InSn2GeTe4 (space group P2/m) was studied in r2SCAN+rVV10, where its electron occupation of the 4s subshell per germanium atom equals 1.9, its DOS-weighted average of E − E_F over occupied Ge 4s states equals -7.67 eV, its electron occupation of the 4p subshell per germanium atom equals 2.1, its electron occupation of the 5s subshell per tellurium atom equals 1.7, its DOS-weighted average of E − E_F over occupied Te 5s states equals -11.60 eV and its electron occupation of the 5p subshell per tellurium atom equals 4.2. TiCo2Ga5 (space group I4/mmm) was studied in r²SCAN, where its electron occupation of the 4p subshell per gallium atom equals 2.2 and its DOS-weighted average of E − E_F over occupied Ga 4p states equals -4.33 eV. Within r²SCAN, Zr5S8 (space group R-3m) is found to have an electron occupation of the 4d subshell per zirconium atom of 2.8, an electron occupation of the 3p subshell per sulfur atom of 4.6 and a DOS-weighted average of E − E_F over occupied S 3p states of -4.31 eV. La2Ni3Cu (space group Fmmm) was studied in r²SCAN, where its electron occupation of the 3d subshell per copper atom equals 9.7 and its DOS-weighted average of E − E_F over occupied Cu 3d states equals -3.31 eV. Tl2Np2ZrSe6 (space group C2/m) was studied in r2SCAN+rVV10, where its electron occupation of the 4d subshell per zirconium atom equals 2.6, its electron occupation of the 4p subshell per selenium atom equals 4.5 and its selenium 4p band centre (filled states only, valence band top at zero) equals -3.11 eV. ScPdCu (space group Cmcm) was studied in r²SCAN, where its electron occupation of the 3d subshell per scandium atom equals 1.8, its DOS-weighted average of E − E_F over occupied Sc 3d states equals -2.33 eV, its electron occupation of the 4d subshell per palladium atom equals 9.3, its DOS-weighted average of E − E_F over occupied Pd 4d states equals -3.75 eV, its electron occupation of the 3d subshell per copper atom equals 9.7 and its DOS-weighted average of E − E_F over occupied Cu 3d states equals -2.89 eV. Within r²SCAN, Ir2Al8Ge (space group C2/m) is found to have an electron occupation of the 5d subshell per iridium atom of 8.1, a DOS-weighted average of E − E_F over occupied Ir 5d states of -3.70 eV, an electron occupation of the 3p subshell per aluminum atom of 2.1, a DOS-weighted average of E − E_F over occupied Al 3p states of -4.52 eV, an electron occupation of the 4s subshell per germanium atom of 1.3 and a DOS-weighted average of E − E_F over occupied Ge 4s states of -8.53 eV. Ti11Rh4Zn9 (space group Cmmm) was studied in r²SCAN, where its electron occupation of the 3d subshell per titanium atom equals 3.1, its DOS-weighted average of E − E_F over occupied Ti 3d states equals -1.75 eV, its electron occupation of the 4d subshell per rhodium atom equals 8.3, its DOS-weighted average of E − E_F over occupied Rh 4d states equals -3.49 eV, its electron occupation of the 3d subshell per zinc atom equals 9.9 and its DOS-weighted average of E − E_F over occupied Zn 3d states equals -7.25 eV. Within r2SCAN+U+rVV10, NaLiCoBr4 (space group I-4) is found to have an electron occupation of the 3d subshell per cobalt atom of 7.3, a cobalt 3d band centre (filled states only, valence band top at zero) of -3.16 eV, an electron occupation of the 4p subshell per bromine atom of 5.6 and a bromine 4p band centre (filled states only, valence band top at zero) of -1.47 eV. AgCu2PS4 (space group Pmn21) was studied in r²SCAN, where its electron occupation of the 4d subshell per silver atom equals 9.8, its silver 4d band centre (filled states only, valence band top at zero) equals -3.74 eV, its electron occupation of the 3d subshell per copper atom equals 9.8, its copper 3d band centre (filled states only, valence band top at zero) equals -1.98 eV, its electron occupation of the 3p subshell per phosphorus atom equals 2.8 and its electron occupation of the 3p subshell per sulfur atom equals 4.7. Sc4Co7Ge6 (space group Im-3m) was studied in r²SCAN, where its electron occupation of the 3d subshell per scandium atom equals 2.0, its DOS-weighted average of E − E_F over occupied Sc 3d states equals -2.35 eV, its electron occupation of the 3d subshell per cobalt atom equals 7.9, its DOS-weighted average of E − E_F over occupied Co 3d states equals -1.74 eV, its electron occupation of the 4s subshell per germanium atom equals 1.4 and its DOS-weighted average of E − E_F over occupied Ge 4s states equals -9.08 eV. Sc4RuCu2 (space group R-3m) was studied in r²SCAN, where its electron occupation of the 3d subshell per scandium atom equals 1.9, its DOS-weighted average of E − E_F over occupied Sc 3d states equals -1.81 eV, its electron occupation of the 4d subshell per ruthenium atom equals 7.6, its DOS-weighted average of E − E_F over occupied Ru 4d states equals -2.16 eV, its electron occupation of the 3d subshell per copper atom equals 9.6 and its DOS-weighted average of E − E_F over occupied Cu 3d states equals -3.62 eV. C7H10AgN3O3 (space group P-1) was studied in r2SCAN+rVV10, where its electron occupation of the 4d subshell per silver atom equals 9.8, its silver 4d band centre (filled states only, valence band top at zero) equals -2.36 eV, its electron occupation of the 2p subshell per carbon atom equals 2.8, its carbon 2p band centre (filled states only, valence band top at zero) equals -5.69 eV, its electron occupation of the 2p subshell per oxygen atom equals 4.5 and its oxygen 2p band centre (filled states only, valence band top at zero) equals -3.91 eV. Within r²SCAN, Sc2RhPd (space group Fm-3m) is found to have an electron occupation of the 3d subshell per scandium atom of 1.8, a DOS-weighted average of E − E_F over occupied Sc 3d states of -2.63 eV, an electron occupation of the 4d subshell per rhodium atom of 8.4, a DOS-weighted average of E − E_F over occupied Rh 4d states of -2.81 eV, an electron occupation of the 4d subshell per palladium atom of 9.3 and a DOS-weighted average of E − E_F over occupied Pd 4d states of -3.89 eV. Within r²SCAN, Fe4Ir5Zn (space group P4/mmm) is found to have an electron occupation of the 3d subshell per iron atom of 6.4, a DOS-weighted average of E − E_F over occupied Fe 3d states of -3.91 eV, an electron occupation of the 5d subshell per iridium atom of 8.2, a DOS-weighted average of E − E_F over occupied Ir 5d states of -3.27 eV, an electron occupation of the 3d subshell per zinc atom of 10 and a DOS-weighted average of E − E_F over occupied Zn 3d states of -7.14 eV. Within r2SCAN+rVV10, C18H12ClN2O2Rh (space group P-1) is found to have an electron occupation of the 2p subshell per nitrogen atom of 2.8, a nitrogen 2p band centre (filled states only, valence band top at zero) of -6.72 eV, an electron occupation of the 1s subshell per hydrogen atom of 0.7, a hydrogen 1s band centre (filled states only, valence band top at zero) of -6.38 eV, an electron occupation of the 4d subshell per rhodium atom of 8.0 and a rhodium 4d band centre (filled states only, valence band top at zero) of -2.63 eV. Sc5In2Bi2 (space group Cmce) was studied in r2SCAN+rVV10, where its electron occupation of the 3d subshell per scandium atom equals 1.8, its DOS-weighted average of E − E_F over occupied Sc 3d states equals -1.76 eV, its electron occupation of the 5s subshell per indium atom equals 1.2, its DOS-weighted average of E − E_F over occupied In 5s states equals -6.06 eV, its electron occupation of the 5p subshell per indium atom equals 2.8 and its DOS-weighted average of E − E_F over occupied In 5p states equals -2.09 eV. Within r2SCAN+rVV10, LiSn3I8 (space group R-3m) is found to have an electron occupation of the 5s subshell per tin atom of 1.9, a DOS-weighted average of E − E_F over occupied Sn 5s states of -5.69 eV, an electron occupation of the 5p subshell per tin atom of 1.8, an electron occupation of the 5p subshell per iodine atom of 5.2 and a DOS-weighted average of E − E_F over occupied I 5p states of -2.23 eV. Within r²SCAN, Sr2Ru2Ge2C (space group C2/m) is found to have an electron occupation of the 4d subshell per ruthenium atom of 7.4, a DOS-weighted average of E − E_F over occupied Ru 4d states of -2.82 eV, an electron occupation of the 4s subshell per germanium atom of 1.6, a DOS-weighted average of E − E_F over occupied Ge 4s states of -8.73 eV, an electron occupation of the 4p subshell per germanium atom of 3.1 and a DOS-weighted average of E − E_F over occupied Ge 4p states of -2.68 eV. Sm2(CN2)NCl (space group Cmmm) was studied in r²SCAN, where its electron occupation of the 5d subshell per samarium atom equals 1.5, its samarium 5d band centre (filled states only, valence band top at zero) equals -3.20 eV, its electron occupation of the 2p subshell per carbon atom equals 1.9, its carbon 2p band centre (filled states only, valence band top at zero) equals -6.17 eV, its electron occupation of the 2p subshell per nitrogen atom equals 3.9 and its nitrogen 2p band centre (filled states only, valence band top at zero) equals -3.40 eV. K3Ni2F7 (space group I4/mmm) was studied in r2SCAN+U, where its electron occupation of the 3p subshell per potassium atom equals 6.0, its potassium 3p band centre (filled states only, valence band top at zero) equals -10.53 eV, its electron occupation of the 3d subshell per nickel atom equals 8.2, its nickel 3d band centre (filled states only, valence band top at zero) equals -1.41 eV, its electron occupation of the 2p subshell per fluorine atom equals 5.8 and its fluorine 2p band centre (filled states only, valence band top at zero) equals -2.35 eV. Na3La2HoSe6 (space group C2/m) was studied in r2SCAN+rVV10, where its electron occupation of the 5d subshell per lanthanum atom equals 1.8, its electron occupation of the 4f subshell per lanthanum atom equals 0.2, its lanthanum 4f band centre (filled states only, valence band top at zero) equals -0.80 eV, its electron occupation of the 5d subshell per holmium atom equals 1.8, its electron occupation of the 4p subshell per selenium atom equals 4.9 and its selenium 4p band centre (filled states only, valence band top at zero) equals -1.34 eV. Within r2SCAN+rVV10, CN5S5O3F (space group P-1) is found to have an electron occupation of the 2p subshell per carbon atom of 1.7, a carbon 2p band centre (filled states only, valence band top at zero) of -6.44 eV, an electron occupation of the 2p subshell per nitrogen atom of 3.6, a nitrogen 2p band centre (filled states only, valence band top at zero) of -3.99 eV, an electron occupation of the 3p subshell per sulfur atom of 2.6 and a sulfur 3p band centre (filled states only, valence band top at zero) of -4.53 eV. Ca2MgPd4As3 (space group P-4m2) was studied in r²SCAN, where its electron occupation of the 4d subshell per palladium atom equals 9.4, its DOS-weighted average of E − E_F over occupied Pd 4d states equals -3.38 eV, its electron occupation of the 4s subshell per arsenic atom equals 1.7, its DOS-weighted average of E − E_F over occupied As 4s states equals -11.56 eV, its electron occupation of the 4p subshell per arsenic atom equals 4.1 and its DOS-weighted average of E − E_F over occupied As 4p states equals -3.66 eV. TaNiRh2 (space group P4/mmm) was studied in r²SCAN, where its electron occupation of the 5d subshell per tantalum atom equals 3.8, its DOS-weighted average of E − E_F over occupied Ta 5d states equals -3.57 eV, its electron occupation of the 3d subshell per nickel atom equals 8.7, its DOS-weighted average of E − E_F over occupied Ni 3d states equals -2.09 eV, its electron occupation of the 4d subshell per rhodium atom equals 8.3 and its DOS-weighted average of E − E_F over occupied Rh 4d states equals -3.21 eV. Within r²SCAN, Sr3PtP4 (space group Immm) is found to have an electron occupation of the 5d subshell per platinum atom of 8.9, a DOS-weighted average of E − E_F over occupied Pt 5d states of -4.04 eV, an electron occupation of the 3p subshell per phosphorus atom of 4.2 and a DOS-weighted average of E − E_F over occupied P 3p states of -3.48 eV. Within r²SCAN, Ni3In2Sn (space group P6/mmm) is found to have an electron occupation of the 3d subshell per nickel atom of 8.9, a DOS-weighted average of E − E_F over occupied Ni 3d states of -1.98 eV, an electron occupation of the 5s subshell per indium atom of 1.2, a DOS-weighted average of E − E_F over occupied In 5s states of -6.09 eV, an electron occupation of the 5p subshell per indium atom of 2.3 and a DOS-weighted average of E − E_F over occupied In 5p states of -3.63 eV. Within r²SCAN, MnRhIrPt (space group Pmmm) is found to have an electron occupation of the 3d subshell per manganese atom of 5.5, a DOS-weighted average of E − E_F over occupied Mn 3d states of -2.86 eV, an electron occupation of the 4d subshell per rhodium atom of 8.3, a DOS-weighted average of E − E_F over occupied Rh 4d states of -2.81 eV, an electron occupation of the 5d subshell per iridium atom of 8.0 and a DOS-weighted average of E − E_F over occupied Ir 5d states of -3.08 eV. TlLuP2S6 (space group P2_1) was studied in r²SCAN, where its electron occupation of the 6s subshell per thallium atom equals 2.0, its thallium 6s band centre (filled states only, valence band top at zero) equals -3.71 eV, its electron occupation of the 6p subshell per thallium atom equals 0.8, its electron occupation of the 5d subshell per lutetium atom equals 1.8, its electron occupation of the 4f subshell per lutetium atom equals 14 and its lutetium 4f band centre (filled states only, valence band top at zero) equals -4.57 eV. Within r2SCAN+U, La2CuIrO6 (space group C2/m) is found to have an electron occupation of the 5d subshell per lanthanum atom of 1.1, a lanthanum 5d band centre (filled states only, valence band top at zero) of -3.98 eV, an electron occupation of the 4f subshell per lanthanum atom of 0.2, a lanthanum 4f band centre (filled states only, valence band top at zero) of -3.01 eV, an electron occupation of the 3d subshell per copper atom of 9.2 and a copper 3d band centre (filled states only, valence band top at zero) of -4.00 eV. Within r2SCAN+rVV10, K2DyBiTe4 (space group P2/m) is found to have an electron occupation of the 3p subshell per potassium atom of 6.0, a potassium 3p band centre (filled states only, valence band top at zero) of -13.59 eV, an electron occupation of the 5d subshell per dysprosium atom of 1.8, an electron occupation of the 6s subshell per bismuth atom of 2.0, a bismuth 6s band centre (filled states only, valence band top at zero) of -10.21 eV and an electron occupation of the 6p subshell per bismuth atom of 2.5. Hf3TaC2As2 (space group P3m1) was studied in r²SCAN, where its electron occupation of the 5d subshell per hafnium atom equals 3.0, its electron occupation of the 5d subshell per tantalum atom equals 3.8, its electron occupation of the 2p subshell per carbon atom equals 3.4, its DOS-weighted average of E − E_F over occupied C 2p states equals -3.72 eV, its electron occupation of the 4s subshell per arsenic atom equals 1.5 and its DOS-weighted average of E − E_F over occupied As 4s states equals -11.34 eV.